At the r²SCAN level, Rh2O3 in R-3c (at 300 K) shows a κL,a of 66 W m-1 K-1, a lattice thermal conductivity along [010] of 66 W m-1 K-1 and a lattice thermal conductivity along the c axis of 67 W m-1 K-1. According to PBEsol with spin–orbit coupling, D019 Ir3W has a ħω_p of 4.6 eV, a r.m.s. band velocity at the Fermi level of 0.46 ×10⁶ m/s, a DOS at EF summed over both spin channels of 0.54 per eV per atom, a λep of 0.36, a transport EPC parameter of 0.37 and a median phonon energy weighted by α_tr²F(ω)/ω of 19 meV. At the HSE level, BaZn3V2O10H2 in R-3m shows an electronic part of the relative permittivity (εel) of 3.58, a RI of 1.89, a birefringence magnitude of 0.023, a reflectance R (hν < Eg) of 0.095 and an electronic polarisability of 23.5 Å³ per formula unit. According to r2SCAN with spin–orbit coupling, holes in Ga3Ir in P42/mnm (remark: The undoped crystal's own electrons and holes change the coefficient by 10 μV/K or more up to 10²⁰ per cm³ at 300 K, up to 10²⁰ at 600 K and up to 10²¹ at 900 K, and the second set's often at heavier doping and lower temperature too. Those values, of which some even have their sign reversed, hang on the gap, and on giving electrons and holes the same relaxation time. HSE06 gives these bands no gap) has a maximum power factor per unit relaxation time (PF/τ) at room temperature of 22 ×10¹⁰ W/(m K² s), a maximum power factor per unit relaxation time (PF/τ) at 600 K of 37 ×10¹⁰ W/(m K² s) and a maximum power factor per unit relaxation time (PF/τ) at 900 K of 33 ×10¹⁰ W/(m K² s). At the r²SCAN level, IrTiSr2O6 in C2/m shows a one-dimensional rms displacement of Sr atoms at 298 K of 0.085 Å, a one-dimensional rms displacement of Ti atoms at 298 K of 0.061 Å, a one-dimensional rms displacement of Ir atoms at 298 K of 0.049 Å and a one-dimensional rms displacement of O atoms at 298 K of 0.092 Å. According to r2SCAN with spin–orbit coupling, kesterite ZnAg2GeSe4 (remark: The undoped crystal's own electrons and holes change the coefficient by 10 μV/K or more up to 10¹⁹ per cm³ at 900 K, and the second set's often at heavier doping and lower temperature too. Those values, of which some even have their sign reversed, hang on the gap, and on giving electrons and holes the same relaxation time. r2SCAN usually makes a gap too narrow. HSE06 gives these bands a gap of 1.23 eV) has an undoped Seebeck coefficient at 600 K in the density-of-states scattering model of -528 μV K⁻¹ and an undoped Seebeck coefficient at 900 K in the density-of-states scattering model of -334 μV K⁻¹. At the r²SCAN level, BeAg2SiTe4 in I-4 shows a powder d_eff of 78.5 pm/V, a largest nonlinear optical coefficient d with fundamental and second harmonic polarised in the same direction of 107 pm/V and a Miller coefficient of 0.149 pm/V. According to r²SCAN, ZnSe2O5 in Pbcn (600 K) has a κL,a of 1.4 W m-1 K-1, a lattice thermal conductivity along [010] of 1.2 W m-1 K-1 and a lattice thermal conductivity along the c axis of 1.3 W m-1 K-1. According to r2SCAN and HSE06, SnEuF7 in P21 has a single-crystal elastic constant C11 of 64.1 GPa, a single-crystal elastic constant C12 of 31.2 GPa, a single-crystal elastic constant C13 of 24.6 GPa, a single-crystal elastic constant C22 of 49.2 GPa, a single-crystal elastic constant C23 of 15.3 GPa and a single-crystal elastic constant C33 of 129 GPa. At the r2SCAN+rVV10 level, Ca2Sr2Sb2O in I4/mmm (300 K) shows a third- to second-order force ratio F3/F2 in percent at classical thermal displacements of 15, a four-phonon scattering as a percentage of all scattering of heat-carrying phonons of 17 and a wave-like tunneling share of κL in percent of 3. At the r2SCAN with spin–orbit coupling level, negative charge carriers (e⁻) in hexagonal HfB2 (remark: The undoped crystal's own electrons and holes change the coefficient by 10 μV/K or more up to 10²¹ per cm³ at 300 K, up to 10²¹ at 600 K and up to 10²¹ at 900 K, and the second set's often at heavier doping and lower temperature too. Those values hang on the overlap, and on giving electrons and holes the same relaxation time. r2SCAN can close a real gap. HSE06 gives these bands no gap) shows a thermopower at room temperature for a doping level of 1e+18 cm⁻³ of -11 μV K⁻¹, a thermopower at room temperature for a doping level of 1e+19 cm⁻³ of -11 μV K⁻¹, a thermopower at room temperature for a doping level of 1e+20 cm⁻³ of -11 μV K⁻¹ and a thermopower at room temperature for a doping level of 1e+21 cm⁻³ of -9 μV K⁻¹. At the r²SCAN level, the Zr 3d core level of HfZrO4 in P-1 (reference: zirconium, in space group 194) shows an EB measured from E_VBM of 179.66 eV, a core-level shift (CLS) of 0.86 eV, an initial-state term of the binding energy shift ΔEB of -1.27 eV and a relaxation contribution to the binding energy shift of 2.14 eV.